Simulation summary

r2SCAN meta-GGA gives Sc2Al (P63/mmc) a plasma frequency of 2.82 eV, a rms Fermi velocity of 2.65 ×10⁵ m/s, a resistivity times mean free path of 17.8 ×10⁻¹⁶ Ω m², a lowest plasma frequency of 2.64 eV, a highest plasma frequency of 3.13 eV and a resistivity times mean free path along best axis of 14.6 ×10⁻¹⁶ Ω m².
r2SCAN meta-GGA gives TiTaGe2Sb2 (P4mm) a states at Fermi level with spin-orbit coupling of 0.29 per eV per atom.
r2SCAN+rVV10 predicts that C9H12N4O3 (P-1) has a volume of 8.8 Å³ per atom.
r2SCAN+rVV10 shifted to the HSE06 gap predicts that Cs4Ga2Se5 (P-1) has an onset of direct absorption at 1 per μm of 3.47 eV, a calculated onset above band gap of 0.22 eV, an onset of direct absorption at 10 per μm of 4.06 eV, a direct absorption at 589 nm of 0.00 per μm and an efficiency of an ideal solar cell 0.5 μm thick by direct absorption of 1.5 %.
r2SCAN meta-GGA gives K2Au (I4/mcm) an electrons per atom (filled shells, K 3p) of 6.0, a band centre from the Fermi level (filled shells, K 3p) of -15.81 eV, an electrons per atom (filled shells, Au 5d) of 9.9 and a band centre from the Fermi level (filled shells, Au 5d) of -3.96 eV.
r2SCAN meta-GGA predicts that K8Au2OSe (Cmmm) has a states at the Fermi level of 0.28 per eV per atom.
r2SCAN+rVV10 gives C15H11BrO (P-1) a formation energy of -0.03 eV per atom.
r2SCAN shifted to the HSE06 gap gives Sr2PrSbO6 (P21/c) a refractive index at 589 nm (nearly perpendicular to the ab plane) of 1.90, a refractive index at 589 nm (along b) of 1.91 and a refractive index at 589 nm (at 10° from a) of 1.92.
r2SCAN meta-GGA gives ordered SrNi2Sb1.5As0.5 (P-4m2) an interband ε2 (0.5 eV) of 67, an interband ε2 (0.75 eV) of 43, an interband ε2 (1 eV) of 25, an interband ε2 (1.25 eV) of 16, an interband ε2 (1.5 eV) of 12 and an interband ε2 (2 eV) of 8.5.
r2SCAN meta-GGA gives Np4PuS10 (I4/m) a volume of 22.8 Å³ per atom.
r2SCAN meta-GGA predicts that SrNiP2 (Cmcm) has a permittivity at 633 nm (ε1) of -0.33 and a permittivity at 633 nm (ε2) of 11.
r2SCAN+rVV10 predicts that MgRuCl6 (P-31m) has a calculated band gap of 0.54 eV.
r2SCAN+U gives TlCeCu2F8 (I422) an electron density of states mass of 4.9 m_e, an effective density of conduction states at 300 K of 2.7e+20 per cm³, a distance to the next conduction band of its spin of 0.04 eV, a distance to the conduction bottom of the other spin of 2.39 eV, a hole mass of 18 m_e and a hole density of states mass of 11 m_e.
r2SCAN+U predicts that Tl2BiFeO6 (C2/c) has a mean Bader charge (Tl) of 1.52 e, a mean Bader charge (Bi) of 1.89 e, a mean Bader charge (Fe) of 1.96 e and a mean Bader charge (O) of -1.15 e.
HSE06 hybrid DFT gives FeSbO2 (R-3m) a sizes of the largest moments within atomic spheres (Fe) of 3.96 μB and a sizes of the largest moments within atomic spheres (O) of 0.22 μB.
r2SCAN+U gives Ba2CrSbO6 (Fm-3m) a distance to the next valence band of its spin of 0.22 eV.